Calculated properties

| formula | space group | system | method | result |
|---|---|---|---|---|
| Si | No. 227 | interstitial Cl at the perfect screw dislocation, Burgers vector 1/2⟨110⟩, line along ⟨110⟩, core structure: glide set, reconstructed with a double period, one defect per 15.4 Å of line | r2SCAN | nearest-neighbour distance of Cl in the bulk, charge state +1 2.14 Å; Löwdin atomic charge on Cl in the bulk (q = +1) 0.00 e |
| Ta | Im-3m | interstitial Cl at the 1/2⟨111⟩ screw dislocation, Burgers vector 1/2⟨111⟩, line along ⟨111⟩, one defect per 8.5 Å of line | PBEsol | Cl nearest-neighbour distance at the dislocation core 2.35 Å; q_Löwdin(Cl) at the dislocation core 0.51 e; distance from the dislocation core center to the most stable site 1.3 Å; ΔV/V (Voronoi) of its most favorable site in the clean core 1.8 % |